First-principles data

clean β-Ga2O3(010) surface, surface Ga atom (bonded to 5 O; 1.7 Å below the adsorbate-free surface's top heavy atom) beside reacted SiCl4 (split into Cl2Si (on O) and 2 × Cl (on Ga)), coverage 0.73 per nm² by PBEsol ΔSCF on r²SCAN+rVV10 geometries (remark: its lab check passed, but had no case like this; the surface is metastable, as it has a lower form; other products may be lower) -> core-level Ga 2p3/2 binding-energy shift (relative to the substrate's own line) 0.80 eV